Computed values

Within r2SCAN, Y2Te3 (space group Fddd) is found to have an elongation of the Wulff shape of 1.05, a flatness of the Wulff polyhedron of 1.15, a percentage of total facet area from the dominant form in the equilibrium morphology of 51 %, a surface energy weighted by Wulff facet area fractions of 0.396 J/m^2, a 5 nm particle formation energy of -1.572 eV atom⁻¹ and a degree of sphericity of the equilibrium crystal habit of 0.83.
Within r2SCAN, TiPdGe (space group Pnma) is found to have an elongation of the Wulff shape of 1.06, a flatness of the Wulff polyhedron of 1.07, a percentage of total facet area from the dominant form in the equilibrium morphology of 30.3 %, a surface energy weighted by Wulff facet area fractions of 1.73 J/m^2, a 5 nm particle formation energy of -0.521 eV atom⁻¹ and a degree of sphericity of the equilibrium crystal habit of 0.94.